## monoclinic zirconium oxide (space group P21/c), defect pair of a substitutional Ti impurity at the Zr site and a substitutional N impurity at the O site, charge +2, spin 1/2, on the O site with 3 Zr at a mean 2.09 Å, about C1 symmetry, nucleus: Zr with 7 O at 2.02 to 2.29 Å, 3.07 Å from the atom with the most spin
hybrid DFT (HSE06) results
remark: hardly checked against measurements for such a metal; the isotropic part lacks core polarization
axial hyperfine parameter b of ⁹¹Zr (defined by A∥ = a + 2b): -3.13 MHz